DFT results

formula; system; functional; remark; E_m(V_Si) along [11̄0] [eV]; E_m(V_Si) along [114̄] [eV]
Si self-diffusion along the Σ9 (221)[1-10] symmetric tilt grain boundary in diamond-cubic Si; charge state 0; r2SCAN; "not checked against measurements; not relaxed in its magnetic state; a lower path may exist"; 0.62; 0.96